Relaxed structures from a DFT study of Cr on Ir's site at the 1/2⟨110⟩ 60° dislocation in Ir (Fm-3m)

They can include metastable forms and reference structures, such as a clean host or a free molecule. Learned potentials proposed many of the starting structures, and made any amorphous part.

The defect in the dipole's cell (CrIr629), relaxed in PBEsol with the first 429 atoms held:
630
Lattice="41.2196 0 -0.6772 1.2199 26.5685 0.7014 0 0 8.1259" pbc="T T T"
Ir 29.19 1.041 -0.292
Ir 24.336 1.26 -0.314
Ir 26.027 3.374 -0.24
Ir 27.737 5.492 -0.171
Ir 22.82 5.698 -0.175
Ir 24.94 7.872 -0.109
Ir 20.484 8.04 -0.073
Ir 26.536 10.019 -0.053
Ir 41.806 18.627 -0.056
Ir 16.011 7.983 0.024
Ir 21.998 10.23 -0.01
Ir 28.119 12.183 -0.007
Ir 23.564 12.403 0.025
Ir 29.71 14.351 0.036
Ir 17.475 10.246 0.074
Ir 19.005 12.484 0.07
Ir 25.146 14.57 0.064
Ir 15.953 14.682 0.139
Ir 20.551 14.695 0.09
Ir 31.289 16.51 0.081
Ir 26.728 16.74 0.107
Ir 22.118 16.889 0.12
Ir 37.31 18.581 0.092
Ir 32.864 18.65 0.14
Ir 12.946 10.178 0.213
Ir 14.444 12.432 0.158
Ir 11.351 14.57 0.23
Ir 28.342 18.902 0.157
Ir 23.715 19.074 0.159
Ir 35.217 20.875 0.216
Ir 30.177 21.048 0.21
Ir 25.382 21.24 0.206
Ir 11.497 7.925 0.259
Ir 9.859 12.287 0.304
Ir 40.238 20.882 0.269
Ir 36.831 23.016 0.337
Ir 31.897 23.159 0.285
Ir 27.056 23.379 0.269
Ir 28.732 25.497 0.338
Ir 23.893 25.694 0.313
Ir 8.376 9.992 0.387
Ir 6.76 14.384 0.36
Ir 3.665 16.476 0.445
Ir 33.594 25.281 0.363
Ir 41.779 23.073 0.463
Ir 7.292 1.122 0.678
Ir 8.803 3.365 0.669
Ir 10.305 5.602 0.677
Ir 12.145 1.304 0.775
Ir 17.028 1.386 0.948
Ir 13.699 3.519 0.879
Ir 21.9 1.357 1.022
Ir 18.641 3.585 1.041
Ir 26.766 1.15 1.052
Ir 28.447 3.265 1.122
Ir 23.597 3.489 1.104
Ir 15.245 5.711 1.092
Ir 25.317 5.599 1.183
Ir 20.22 5.746 1.175
Ir 27.206 7.746 1.238
Ir 18.258 8.008 1.315
Ir 22.705 7.995 1.259
Ir 24.265 10.141 1.319
Ir 3.972 20.985 1.343
Ir 19.733 10.259 1.379
Ir 25.842 12.299 1.363
Ir 21.284 12.469 1.398
Ir 27.432 14.466 1.405
Ir 22.851 14.649 1.43
Ir 39.549 18.618 1.397
Ir 5.482 23.209 1.39
Ir 6.988 25.452 1.382
Ir 13.752 7.978 1.495
Ir 15.216 10.219 1.49
Ir 16.726 12.467 1.462
Ir 13.652 14.636 1.533
Ir 18.251 14.704 1.465
Ir 29.015 16.632 1.451
Ir 24.428 16.827 1.468
Ir 15.171 16.891 1.512
Ir 19.802 16.921 1.481
Ir 35.088 18.574 1.476
Ir 30.62 18.785 1.506
Ir 12.038 19.034 1.535
Ir 26.037 19 1.513
Ir 16.707 19.131 1.51
Ir 21.382 19.122 1.511
Ir 8.789 21.141 1.481
Ir 13.537 21.285 1.504
Ir 18.272 21.353 1.531
Ir 10.291 23.387 1.456
Ir 15.081 23.522 1.514
Ir 11.82 25.629 1.454
Ir 12.154 12.372 1.579
Ir 9.054 14.484 1.645
Ir 10.546 16.768 1.584
Ir 7.398 18.868 1.626
Ir 32.638 20.94 1.566
Ir 37.769 20.859 1.583
Ir 27.77 21.151 1.564
Ir 23.007 21.306 1.554
Ir 29.471 23.274 1.63
Ir 24.653 23.467 1.613
Ir 19.867 23.557 1.579
Ir 16.652 25.742 1.564
Ir 21.483 25.749 1.647
Ir 9.222 7.81 1.74
Ir 10.664 10.097 1.656
Ir 7.565 12.187 1.735
Ir 5.95 16.577 1.71
Ir 39.316 23.04 1.737
Ir 34.341 23.053 1.656
Ir 31.159 25.386 1.703
Ir 26.309 25.604 1.682
Ir 2.84 18.652 1.851
Ir 9.719 1.218 2.072
Ir 11.224 3.461 2.081
Ir 14.583 1.353 2.225
Ir 19.468 1.397 2.347
Ir 16.165 3.555 2.34
Ir 12.782 5.647 2.277
Ir 29.19 1.041 2.416
Ir 24.336 1.26 2.395
Ir 21.138 3.581 2.435
Ir 1.477 20.935 2.418
Ir 26.027 3.374 2.469
Ir 27.737 5.492 2.538
Ir 17.706 5.741 2.507
Ir 22.82 5.698 2.534
Ir 24.94 7.872 2.6
Ir 20.484 8.04 2.636
Ir 16.011 7.983 2.732
Ir 26.536 10.019 2.656
Ir 21.998 10.23 2.698
Ir 28.119 12.183 2.702
Ir 23.564 12.403 2.733
Ir 29.71 14.351 2.745
Ir 41.806 18.627 2.653
Ir 3.046 23.114 2.665
Ir 17.475 10.246 2.783
Ir 19.005 12.484 2.778
Ir 25.146 14.57 2.772
Ir 15.953 14.682 2.848
Ir 20.551 14.695 2.799
Ir 31.289 16.51 2.79
Ir 26.728 16.74 2.816
Ir 17.486 16.921 2.847
Ir 22.118 16.889 2.828
Ir 37.31 18.581 2.8
Ir 32.864 18.65 2.849
Ir 6.395 21.055 2.807
Ir 11.166 21.22 2.848
Ir 7.888 23.301 2.78
Ir 12.688 23.464 2.837
Ir 9.407 25.544 2.772
Ir 12.946 10.178 2.922
Ir 14.444 12.432 2.867
Ir 11.351 14.57 2.938
Ir 12.857 16.839 2.896
Ir 28.342 18.902 2.866
Ir 9.711 18.96 2.923
Ir 14.371 19.093 2.871
Ir 19.045 19.142 2.863
Ir 23.715 19.074 2.867
Ir 35.217 20.875 2.925
Ir 30.177 21.048 2.919
Ir 25.382 21.24 2.915
Ir 15.905 21.333 2.87
Ir 20.639 21.343 2.898
Ir 17.475 23.554 2.904
Ir 14.233 25.7 2.857
Ir 11.497 7.925 2.968
Ir 9.859 12.287 3.013
Ir 8.244 16.68 2.993
Ir 40.238 20.882 2.977
Ir 36.831 23.016 3.045
Ir 31.897 23.159 2.993
Ir 27.056 23.379 2.977
Ir 22.258 23.529 2.953
Ir 28.732 25.497 3.046
Ir 23.893 25.694 3.022
Ir 19.07 25.762 2.969
Ir 8.376 9.992 3.096
Ir 6.76 14.384 3.069
Ir 5.106 18.754 3.079
Ir 33.594 25.281 3.072
Ir 3.665 16.476 3.154
Ir 41.779 23.073 3.171
Ir 7.292 1.122 3.386
Ir 8.803 3.365 3.377
Ir 10.305 5.602 3.386
Ir 12.145 1.304 3.484
Ir 13.699 3.519 3.587
Ir 17.028 1.386 3.657
Ir 21.9 1.357 3.731
Ir 18.641 3.585 3.749
Ir 26.766 1.15 3.761
Ir 28.447 3.265 3.831
Ir 23.597 3.489 3.813
Ir 15.245 5.711 3.801
Ir 25.317 5.599 3.892
Ir 20.22 5.746 3.883
Ir 27.206 7.746 3.947
Ir 18.258 8.008 4.023
Ir 22.705 7.995 3.968
Ir 24.265 10.141 4.028
Ir 19.733 10.259 4.088
Ir 25.842 12.299 4.071
Ir 21.284 12.469 4.106
Ir 27.432 14.466 4.114
Ir 22.851 14.649 4.139
Ir 39.549 18.618 4.106
Ir 3.972 20.985 4.051
Ir 5.482 23.209 4.098
Ir 6.988 25.452 4.091
Ir 13.752 7.978 4.203
Ir 15.216 10.219 4.199
Ir 16.726 12.467 4.17
Ir 13.652 14.636 4.241
Ir 18.251 14.704 4.174
Ir 29.015 16.632 4.16
Ir 24.428 16.827 4.177
Ir 15.171 16.891 4.221
Ir 19.802 16.921 4.19
Ir 35.088 18.574 4.184
Ir 30.62 18.785 4.215
Ir 12.038 19.034 4.244
Ir 26.037 19 4.222
Ir 16.707 19.132 4.218
Ir 21.382 19.122 4.219
Ir 8.789 21.141 4.19
Ir 13.537 21.285 4.213
Ir 18.272 21.353 4.239
Ir 10.291 23.387 4.164
Ir 15.081 23.522 4.222
Ir 11.82 25.629 4.163
Ir 12.154 12.372 4.288
Ir 10.546 16.768 4.292
Ir 7.398 18.868 4.335
Ir 32.638 20.94 4.275
Ir 37.769 20.859 4.292
Ir 27.77 21.151 4.273
Ir 23.007 21.306 4.263
Ir 29.471 23.274 4.339
Ir 24.653 23.467 4.322
Ir 19.867 23.557 4.287
Ir 16.652 25.742 4.273
Ir 9.222 7.81 4.449
Ir 10.664 10.097 4.365
Ir 7.565 12.187 4.444
Ir 9.054 14.484 4.353
Ir 5.95 16.577 4.419
Ir 39.316 23.04 4.446
Ir 34.341 23.053 4.365
Ir 31.159 25.386 4.411
Ir 26.309 25.604 4.39
Ir 21.483 25.749 4.355
Ir 2.84 18.652 4.56
Ir 9.719 1.218 4.78
Ir 11.224 3.461 4.79
Ir 14.583 1.353 4.933
Ir 16.165 3.555 5.048
Ir 12.782 5.647 4.985
Ir 29.19 1.041 5.125
Ir 24.336 1.26 5.103
Ir 19.468 1.397 5.056
Ir 21.138 3.581 5.144
Ir 1.477 20.935 5.127
Ir 26.027 3.374 5.178
Ir 27.737 5.492 5.246
Ir 17.706 5.741 5.216
Ir 22.82 5.698 5.243
Ir 24.94 7.872 5.308
Ir 20.484 8.04 5.344
Ir 16.011 7.983 5.441
Ir 26.536 10.019 5.365
Ir 21.998 10.23 5.407
Ir 28.119 12.183 5.411
Ir 23.564 12.403 5.442
Ir 41.806 18.627 5.361
Ir 3.046 23.114 5.374
Ir 17.475 10.246 5.492
Ir 19.005 12.484 5.487
Ir 29.71 14.351 5.454
Ir 25.146 14.57 5.481
Ir 20.551 14.695 5.508
Ir 31.289 16.51 5.499
Ir 26.728 16.74 5.525
Ir 22.118 16.889 5.537
Ir 37.31 18.581 5.509
Ir 6.395 21.055 5.516
Ir 7.888 23.301 5.489
Ir 12.688 23.464 5.546
Ir 9.407 25.544 5.481
Ir 12.946 10.178 5.63
Ir 14.444 12.432 5.576
Ir 11.351 14.57 5.647
Ir 15.953 14.682 5.556
Ir 12.857 16.839 5.605
Ir 17.486 16.921 5.556
Ir 32.864 18.65 5.557
Ir 28.342 18.902 5.574
Ir 9.711 18.96 5.631
Ir 14.371 19.093 5.58
Ir 19.045 19.142 5.572
Ir 23.715 19.074 5.576
Ir 35.217 20.875 5.634
Ir 30.177 21.048 5.628
Ir 11.166 21.22 5.557
Ir 25.382 21.24 5.623
Ir 15.905 21.333 5.579
Ir 20.639 21.343 5.607
Ir 17.475 23.554 5.613
Ir 14.233 25.7 5.565
Ir 11.497 7.925 5.676
Ir 9.859 12.287 5.722
Ir 8.244 16.68 5.702
Ir 40.238 20.882 5.686
Ir 31.897 23.159 5.702
Ir 27.056 23.379 5.686
Ir 22.258 23.529 5.662
Ir 23.893 25.694 5.73
Ir 19.07 25.762 5.678
Ir 8.376 9.992 5.804
Ir 6.76 14.384 5.778
Ir 5.106 18.754 5.788
Ir 36.831 23.016 5.754
Ir 33.594 25.281 5.78
Ir 28.732 25.497 5.755
Ir 3.665 16.476 5.862
Ir 41.779 23.073 5.88
Ir 7.292 1.122 6.095
Ir 8.803 3.365 6.086
Ir 10.305 5.602 6.094
Ir 12.145 1.304 6.192
Ir 13.699 3.519 6.296
Ir 17.028 1.386 6.366
Ir 21.9 1.357 6.439
Ir 26.766 1.15 6.47
Ir 28.447 3.265 6.539
Ir 23.597 3.489 6.521
Ir 18.641 3.585 6.458
Ir 15.245 5.711 6.509
Ir 25.317 5.599 6.6
Ir 20.22 5.746 6.592
Ir 27.206 7.746 6.655
Ir 18.258 8.008 6.732
Ir 22.705 7.995 6.677
Ir 24.265 10.141 6.737
Ir 19.733 10.259 6.796
Ir 25.842 12.299 6.78
Ir 21.284 12.469 6.815
Ir 27.432 14.466 6.823
Ir 22.851 14.649 6.848
Ir 39.549 18.618 6.814
Ir 3.972 20.985 6.76
Ir 5.482 23.209 6.807
Ir 6.988 25.452 6.799
Ir 13.752 7.978 6.912
Ir 15.216 10.219 6.908
Ir 16.726 12.467 6.879
Ir 18.251 14.704 6.882
Ir 29.015 16.632 6.869
Ir 24.428 16.827 6.886
Ir 15.171 16.891 6.929
Ir 19.802 16.921 6.899
Ir 35.088 18.574 6.893
Ir 30.62 18.785 6.923
Ir 26.037 19 6.931
Ir 16.707 19.132 6.927
Ir 21.382 19.122 6.928
Ir 8.789 21.141 6.899
Ir 13.537 21.285 6.922
Ir 18.272 21.353 6.948
Ir 10.291 23.387 6.873
Ir 15.081 23.522 6.931
Ir 11.82 25.629 6.871
Ir 12.154 12.372 6.997
Ir 13.652 14.636 6.95
Ir 10.546 16.768 7.001
Ir 7.398 18.868 7.043
Ir 12.038 19.034 6.952
Ir 32.638 20.94 6.983
Ir 37.769 20.859 7.001
Ir 27.77 21.151 6.981
Ir 23.007 21.306 6.971
Ir 29.471 23.274 7.048
Ir 24.653 23.467 7.03
Ir 19.867 23.557 6.996
Ir 16.652 25.742 6.982
Ir 10.664 10.097 7.074
Ir 9.054 14.484 7.062
Ir 5.95 16.577 7.128
Ir 34.341 23.053 7.074
Ir 31.159 25.386 7.12
Ir 26.309 25.604 7.099
Ir 21.483 25.749 7.064
Ir 9.222 7.81 7.158
Ir 7.565 12.187 7.153
Ir 39.316 23.04 7.155
Ir 2.84 18.652 7.269
Ir 9.719 1.218 7.489
Ir 11.224 3.461 7.498
Ir 14.583 1.353 7.642
Ir 12.782 5.647 7.694
Ir 19.468 1.397 7.765
Ir 16.165 3.555 7.757
Ir 1.477 20.935 7.836
Ir 21.138 3.581 7.852
Ir 17.706 5.741 7.925
Ir 3.046 23.114 8.083
Ir 6.395 21.055 8.225
Ir 7.888 23.301 8.198
Ir 9.407 25.544 8.19
Ir 12.857 16.839 8.313
Ir 17.486 16.921 8.265
Ir 9.711 18.96 8.34
Ir 14.371 19.093 8.289
Ir 19.045 19.142 8.28
Ir 11.166 21.22 8.266
Ir 15.905 21.333 8.287
Ir 20.639 21.343 8.316
Ir 12.688 23.464 8.254
Ir 17.475 23.554 8.321
Ir 14.233 25.7 8.274
Ir 8.244 16.68 8.411
Ir 22.258 23.529 8.371
Ir 19.07 25.762 8.387
Ir 5.106 18.754 8.497
Ir 34.021 0.875 -0.262
Ir 38.848 0.859 -0.191
Ir 35.639 3.052 -0.194
Ir 30.855 3.17 -0.224
Ir 32.515 5.324 -0.163
Ir 40.425 3.074 -0.131
Ir 37.272 5.286 -0.139
Ir 34.154 7.499 -0.118
Cr 38.822 7.471 -0.114
Ir 29.502 7.64 -0.12
Ir 35.738 9.691 -0.084
Ir 40.348 9.671 -0.111
Ir 31.115 9.809 -0.072
Ir 37.294 11.896 -0.063
Ir 38.825 14.126 -0.053
Ir 40.341 16.377 -0.074
Ir 32.694 11.982 -0.032
Ir 34.266 14.156 0.003
Ir 35.823 16.353 0.029
Ir 5.27 12.09 0.448
Ir 38.462 25.214 0.426
Ir 2.267 7.549 0.544
Ir 6.921 7.705 0.468
Ir 3.769 9.809 0.504
Ir 2.171 14.209 0.517
Ir 2.462 0.951 0.604
Ir 3.995 3.191 0.607
Ir 0.757 5.305 0.564
Ir 5.504 5.436 0.586
Ir 0.673 11.957 0.553
Ir 36.433 0.848 1.12
Ir 31.609 0.943 1.074
Ir 33.252 3.099 1.144
Ir 38.036 3.055 1.185
Ir 34.887 5.278 1.198
Ir 39.601 5.294 1.208
Ir 30.131 5.397 1.185
Ir 36.517 7.469 1.219
Ir 41.126 7.495 1.216
Ir 31.82 7.557 1.233
Ir 38.06 9.651 1.239
Ir 33.425 9.734 1.276
Ir 28.819 9.904 1.289
Ir 34.995 11.921 1.308
Ir 39.589 11.905 1.263
Ir 30.401 12.073 1.334
Ir 36.546 14.122 1.334
Ir 41.103 14.159 1.256
Ir 38.084 16.353 1.338
Ir 2.13 25.278 1.271
Ir 31.987 14.239 1.375
Ir 33.558 16.403 1.414
Ir 36.027 25.219 1.743
Ir 6.078 9.894 1.807
Ir 4.466 14.287 1.794
Ir 40.906 25.242 1.843
Ir 0.048 0.888 1.903
Ir 1.597 3.122 1.933
Ir 3.126 5.364 1.928
Ir 4.601 7.618 1.87
Ir 1.455 9.743 1.893
Ir 2.971 12.009 1.861
Ir 1.386 16.41 1.887
Ir 4.874 1.032 1.997
Ir 6.398 3.275 1.99
Ir 7.891 5.522 1.959
Ir 34.021 0.875 2.447
Ir 38.847 0.857 2.516
Ir 35.646 3.06 2.514
Ir 30.854 3.169 2.485
Ir 32.512 5.322 2.545
Ir 38.822 7.467 2.548
Ir 40.43 3.066 2.581
Ir 37.251 5.26 2.567
Ir 34.146 7.5 2.594
Ir 29.505 7.64 2.59
Ir 35.742 9.689 2.624
Ir 40.362 9.696 2.597
Ir 31.115 9.809 2.636
Ir 37.291 11.905 2.649
Ir 40.341 16.377 2.635
Ir 32.693 11.982 2.676
Ir 38.825 14.13 2.655
Ir 34.266 14.155 2.712
Ir 35.824 16.35 2.738
Ir 4.557 25.357 2.693
Ir 38.462 25.214 3.134
Ir 6.919 7.704 3.178
Ir 3.771 9.811 3.212
Ir 5.27 12.091 3.157
Ir 2.171 14.209 3.225
Ir 2.462 0.951 3.312
Ir 3.996 3.191 3.315
Ir 0.754 5.306 3.273
Ir 5.504 5.436 3.295
Ir 2.275 7.549 3.255
Ir 0.668 11.948 3.26
Ir 36.432 0.848 3.828
Ir 31.609 0.943 3.783
Ir 33.253 3.098 3.852
Ir 38.037 3.055 3.897
Ir 34.886 5.279 3.909
Ir 39.613 5.272 3.938
Ir 30.131 5.397 3.894
Ir 36.492 7.472 3.947
Ir 41.151 7.494 3.945
Ir 31.823 7.557 3.943
Ir 33.424 9.738 3.985
Ir 38.051 9.675 3.967
Ir 28.819 9.905 3.998
Ir 34.992 11.921 4.018
Ir 39.589 11.907 3.974
Ir 30.401 12.073 4.043
Ir 36.546 14.12 4.044
Ir 41.103 14.158 3.964
Ir 38.084 16.353 4.047
Ir 2.129 25.28 3.981
Ir 31.987 14.239 4.084
Ir 33.557 16.403 4.123
Ir 6.078 9.894 4.516
Ir 4.465 14.287 4.503
Ir 36.027 25.219 4.452
Ir 0.046 0.891 4.613
Ir 1.601 3.122 4.643
Ir 3.128 5.361 4.637
Ir 4.599 7.619 4.579
Ir 1.456 9.742 4.604
Ir 2.97 12.01 4.569
Ir 1.386 16.41 4.596
Ir 40.906 25.242 4.552
Ir 4.875 1.032 4.705
Ir 6.399 3.274 4.699
Ir 7.892 5.521 4.667
Ir 34.021 0.875 5.156
Ir 38.847 0.856 5.226
Ir 35.646 3.061 5.227
Ir 30.854 3.169 5.194
Ir 40.43 3.066 5.283
Ir 32.511 5.322 5.254
Ir 37.251 5.261 5.278
Ir 34.146 7.5 5.297
Ir 38.821 7.47 5.349
Ir 29.505 7.64 5.296
Ir 35.742 9.688 5.331
Ir 40.363 9.696 5.308
Ir 31.115 9.81 5.345
Ir 40.341 16.378 5.344
Ir 37.292 11.905 5.352
Ir 32.693 11.982 5.386
Ir 38.825 14.13 5.365
Ir 34.266 14.155 5.421
Ir 35.824 16.35 5.445
Ir 4.559 25.356 5.402
Ir 38.462 25.214 5.843
Ir 6.919 7.704 5.885
Ir 3.771 9.811 5.921
Ir 5.27 12.091 5.865
Ir 2.171 14.21 5.934
Ir 2.462 0.951 6.021
Ir 3.996 3.191 6.025
Ir 0.754 5.307 5.98
Ir 5.504 5.436 6.004
Ir 2.277 7.549 5.958
Ir 0.668 11.948 5.972
Ir 36.433 0.847 6.536
Ir 31.608 0.943 6.492
Ir 33.252 3.098 6.56
Ir 38.037 3.055 6.607
Ir 34.887 5.279 6.62
Ir 30.131 5.397 6.603
Ir 39.604 5.292 6.664
Ir 36.515 7.47 6.676
Ir 41.126 7.495 6.674
Ir 31.82 7.558 6.653
Ir 33.425 9.735 6.693
Ir 38.059 9.65 6.695
Ir 28.819 9.904 6.707
Ir 34.995 11.921 6.726
Ir 39.589 11.905 6.686
Ir 41.103 14.159 6.672
Ir 2.128 25.281 6.687
Ir 30.401 12.073 6.752
Ir 36.546 14.122 6.753
Ir 31.987 14.239 6.793
Ir 33.558 16.403 6.831
Ir 38.084 16.353 6.756
Ir 6.078 9.894 7.225
Ir 4.465 14.286 7.212
Ir 36.027 25.219 7.16
Ir 0.048 0.888 7.323
Ir 3.126 5.364 7.346
Ir 4.602 7.619 7.289
Ir 1.456 9.743 7.315
Ir 2.971 12.009 7.277
Ir 1.386 16.41 7.304
Ir 40.906 25.242 7.261
Ir 4.874 1.032 7.414
Ir 1.597 3.123 7.351
Ir 6.398 3.275 7.407
Ir 7.891 5.521 7.376
Ir 4.558 25.357 8.11
